As$_2$Se$_3$ [C2/m], neutral arsenic vacancy (3-fold site), 30-atom simulation cell, As-rich chemical potentials / PET-OMat-S+D3(BJ) (machine-learned potential) (remark: doubtful: the cell's symmetry or starting geometry may have kept it from a lower structure) / formation energy: 1.58 eV
Ru$_6$TiSc$_5$ [Cmmm], neutral ruthenium vacancy (next to 6 Ru, 6 Sc and 2 Ti), 36-atom supercell, referenced to the pure elements / MACE-MPA-0 (machine-learned potential) / formation energy: 1.35 eV
ZrSc$_3$O [Cm], neutral oxygen vacancy (next to 5 Sc and 1 Zr), 30-atom supercell, referenced to the pure elements / MACE-MPA-0 (machine-learned potential) / formation energy: 5.93 eV
HCrO$_2$ [Cc], neutral interstitial oxygen, 32-atom supercell, referenced to the pure elements / PBEsol (remark: doubtful: it relaxed to a cell whose proportions differ from the given one's by over 8%) / formation energy: 3.09 eV
Al$_6$Sr$_5$ [P-6m2], neutral strontium vacancy (5-fold site), 33-atom simulation cell, Al-rich chemical potentials / HSE06 (remark: doubtful: it includes the strain energy of another functional's geometry) / formation energy: 1.86 eV
Y2Pt3AlSi4 [P-4m2], neutral N interstitial, 30-atom cell, from the pure elements / BLYP (remark: doubtful: it includes the strain energy of another functional's geometry) / formation energy: 0.34 eV
In$_2$Pd [I4/mcm], neutral indium vacancy, 24-atom simulation cell, In-rich chemical potentials / optB88-vdW (remark: doubtful: it includes the strain energy of another functional's geometry) / formation energy: 0.94 eV
ScRh4Ga3 [R-3m], neutral Ga vacancy (14-fold site), 32-atom cell, from the pure elements / r2SCAN+SOC (remark: doubtful: it includes the strain energy of another functional's geometry) / formation energy: 2.12 eV
pyrite-type SnN$_2$, neutral nitrogen vacancy, 24-atom simulation cell, Sn-rich chemical potentials / r2SCAN / formation energy: 1.73 eV
La10In3Sb3 [P-62m], neutral In interstitial, 32-atom cell, from the pure elements / PET-OMat-S (machine-learned potential) / formation energy: -0.95 eV
Sr2LaFe3O9 [P-3m1], neutral Fe vacancy (site 1 of 2), 45-atom cell, from the pure elements / r2SCAN+rVV10 / formation energy: 4.49 eV
Ag$_6$Pt$_5$ [Cm], neutral silver vacancy (site 6 of 6), 33-atom simulation cell, Ag-rich chemical potentials / PBEsol / formation energy: 1.02 eV
PdMg$_5$ [P4/mmm], neutral magnesium-on-palladium antisite, 24-atom simulation cell, Pd-rich chemical potentials / PBEsol / formation energy: 2.07 eV
PtCaGe [P31m], neutral calcium-on-platinum antisite (next to 6 Ca and 3 Ge), 27-atom supercell, referenced to the pure elements / r2SCAN+SOC / formation energy: 3.05 eV
PbZr$_2$C [P6$_3$/mmc], neutral zirconium-on-lead antisite, 32-atom supercell, referenced to the pure elements / MACE-MPA-0 (machine-learned potential) / formation energy: 0.74 eV
Hg$_2$Cd$_3$SeTe$_4$ [R3m], neutral cadmium vacancy (next to 4 Te), 40-atom supercell, referenced to the pure elements / HSE06 (remark: doubtful: it includes the strain energy of another functional's geometry) / formation energy: 3.22 eV
Zn$_3$NiPt$_2$La$_3$ [P-62m], neutral interstitial platinum, 27-atom supercell, referenced to the pure elements / PBEsol / formation energy: -0.29 eV
CuAu$_4$ [I4/mmm], neutral gold vacancy (next to 12 Au), 25-atom simulation cell, Au-rich chemical potentials / PET-OMAD-S (machine-learned potential) / formation energy: 0.59 eV
Ag$_3$SbSe$_3$ [R-3], neutral antimony vacancy, 28-atom supercell, referenced to the pure elements / PBEsol / formation energy: 1.51 eV
HfCoFeSi$_2$ [I-4m2], neutral silicon-on-cobalt antisite, 25-atom supercell, referenced to the pure elements / r2SCAN+rVV10 / formation energy: 1.80 eV
In3AlAs2Sb2 [P1], neutral In vacancy (site 1 of 3), 32-atom cell, from the pure elements / PBEsol+D3 (remark: doubtful: it includes the strain energy of another functional's geometry) / formation energy: 2.47 eV
KH [Fm-3m], neutral potassium vacancy, 32-atom simulation cell, K-rich chemical potentials / PBEsol / formation energy: 3.13 eV
GaIn$_5$P$_3$As$_3$ [Cm], neutral indium vacancy (site 3 of 5), 36-atom supercell, referenced to the pure elements / r2SCAN / formation energy: 4.35 eV
ZnN$_2$H$_4$Te [P2$_1$], neutral hydrogen vacancy (site 3 of 4), 32-atom supercell, referenced to the pure elements / LDA (remark: doubtful: it includes the strain energy of another functional's geometry) / formation energy: 2.25 eV